{"compound": "Cd2Ga2O5", "space_group": "R3m", "system": "(11-26) surface", "method": "r2SCAN meta-GGA", "surface energy σ [J m⁻²]": 0.65}
{"compound": "KV3O7(10-1) surface", "space_group": "C2/m, No. 12", "method": "r2SCAN meta-GGA", "surface energy σ [J m⁻²]": 0.47}
{"compound": "Zr6CO(10-11) surface", "space_group": "R32, No. 155", "method": "r2SCAN meta-GGA", "surface energy σ [J m⁻²]": 1.95}
{"compound": "CdSiP2(101) surface", "space_group": "I-42d, No. 122", "method": "r2SCAN meta-GGA", "remark": "perhaps lowered by a distortion", "surface energy σ [J m⁻²]": 0.98}
{"compound": "Ba7LuW8O32", "space_group": "I-4", "system": "(103) surface", "method": "r2SCAN meta-GGA", "surface energy σ [J m⁻²]": 0.54}
{"compound": "Y4HfN5(201) surface", "space_group": "C2/m, No. 12", "method": "r2SCAN meta-GGA", "surface energy σ [J m⁻²]": 1.60}
{"compound": "ZrF4(102) surface", "space_group": "I4/mmm, No. 139", "method": "r2SCAN+rVV10", "surface energy σ [J m⁻²]": 0.41}
{"compound": "SrPd2Ag3(10-10) surface", "space_group": "P6/mmm, No. 191", "method": "r2SCAN meta-GGA", "surface energy σ [J m⁻²]": 1.05}
{"compound": "Na2CdTe2(101) surface", "space_group": "Ibam, No. 72", "method": "r2SCAN meta-GGA", "surface energy σ [J m⁻²]": 0.27}
{"compound": "Magnéli phase V5O9", "space_group": "P-1", "system": "(10-2) surface", "method": "r2SCAN meta-GGA", "surface energy σ [J m⁻²]": 0.93}
{"compound": "Mg8Pd40BiSb7(001) surface", "space_group": "I4/mmm, No. 139", "method": "r2SCAN meta-GGA", "surface energy σ [J m⁻²]": 1.36}
{"compound": "V2RuGe(110) surface", "space_group": "F-43m, No. 216", "method": "r2SCAN meta-GGA", "surface energy σ [J m⁻²]": 1.90}
{"compound": "Y2InGe2(201) surface", "space_group": "P4/mbm, No. 127", "method": "r2SCAN meta-GGA", "surface energy σ [J m⁻²]": 0.92}
{"compound": "TiV2O4(211) surface", "space_group": "Fd-3m, No. 227", "method": "r2SCAN+U+rVV10", "remark": "may be polar", "surface energy σ [J m⁻²]": 1.98}
{"compound": "Ga2GeTe(211) surface", "space_group": "I-42d, No. 122", "method": "r2SCAN meta-GGA", "surface energy σ [J m⁻²]": 0.64}
{"compound": "Ca2PtO4", "space_group": "Cmmm", "system": "(010) surface", "method": "r2SCAN meta-GGA", "surface energy σ [J m⁻²]": 1.19}